Simulation summary

* monoclinic KNp₂S₄ [#10]: r²SCAN+rVV10 volume 30.1 Å³/atom
* monoclinic Ta₂W₂O₁₁ [#5]: r2SCAN volume 19.1 Å³/atom